First-principles data

Calculations on the (100) surface of CsRbPdS2 (Imm2) (11.0 Å film) with rVV10 (remark: doubtful: it includes the strain energy of another functional's geometry) yield a surface energy per unit area of 0.8 J/m². With PBEsol, we obtain for the (001) surface of SiN2 (Pa-3) (8.9 Å film) a surface energy per unit area of 2.5 J/m². Calculations on the (001) surface of BaHfS3 (Pnma) (6.9 Å film) with SG4 (remark: doubtful: it includes the strain energy of another functional's geometry) yield a surface energy per unit area of 0.6 J/m². With PBEsol, we obtain for a KCsC2(0 1 0) slab (#62) (8.8 Å thick film) a surface energy per unit area of 0.3 J/m².